Calculated properties

- Ba4Zn (space group I4/mmm): DFT-r2SCAN formation energy per atom -0.06 eV/atom
- tetragonal CaRhSi5 (space group No. 123): DFT (LDA) formation energy per atom -0.25 eV/atom
- orthorhombic AlGa5Sb6 (space group No. 21): DFT-HSE06 formation energy per atom -0.26 eV/atom
- rhombohedral AsMgO3 (space group No. 148): DFT-r2SCAN formation energy per atom -1.78 eV/atom
- orthorhombic CaPbSnTe3 (space group No. 44): SCAN+rVV10 formation energy per atom -0.79 eV/atom
- trigonal AlN3PSb3 (space group No. 156): LAK (remark: doubtful: it includes the strain energy of another functional's geometry) formation energy per atom 0.43 eV/atom
- tetragonal AsCuNa2S4 (space group No. 121): r2SCAN+D3(BJ) (remark: doubtful: it includes the strain energy of another functional's geometry) formation energy per atom -0.66 eV/atom
- scheelite CaO4W: SCAN+rVV10 formation energy per atom -2.92 eV/atom; vs expt.: formation enthalpy = -392.5 kcal/mol (298 K)
- tetragonal AlCu2LaMg (space group No. 119): DFT-HSE06 formation energy per atom -0.26 eV/atom
- Ba3GeN (space group Pm-3m): DFT-PBEsol formation energy per atom -0.46 eV/atom
- tetragonal CdInIr4Si2Sr4 (space group No. 107): optB88-vdW (remark: doubtful: it includes the strain energy of another functional's geometry) formation energy per atom -0.52 eV/atom
- tetragonal InLu2OZr (space group No. 123): MACE-MPA-0 (machine-learned potential) formation energy per atom -1.34 eV/atom